Calculated properties

PBEsol ΔSCF on r²SCAN+rVV10 geometries run on adsorbate-free W (110) facet, surface W atom (bonded to 10 W, and to Cl and Mo of the adsorbate; 0.1 Å above the adsorbate-free surface's top heavy atom; one of 2 alike) beside reacted MoOCl4 (split into Cl2Mo (on W), O (on W) and 2 × Cl (on W)), coverage 0.88 × 10¹⁴ cm⁻² (remark: its lab check passed, but had no case like this; other products may be lower) finished: core-level W 4f7/2 binding energy (from the Fermi level, calibrated to one measured line) = 31.47 eV, core-level W 4f7/2 binding-energy shift (relative to the substrate's own line) = 0.08 eV